crystal	space group	theory	ΔH_mix relative to CdP2 (I4122) and ZnP2 (I4122) [meV atom⁻¹]
ZnCd3P8	C222	PBE+D3	4.769